We ran r2SCAN+rVV10 on Pnma Co2Si(101) on Pa-3 PdAs2(111) and found that its work of separation W_sep is 3.24 J/m2, its smallest cross-interface atomic separation is 2.19 angstrom and its CPD is 0.137 eV.
We ran r2SCAN+rVV10 on a cubic tantalum nitride (100)/FeAl6 (111) stack and found that its work of separation W_sep is 2.17 J/m2, its smallest cross-interface atomic separation is 2.15 angstrom and its CPD is -1.33 eV.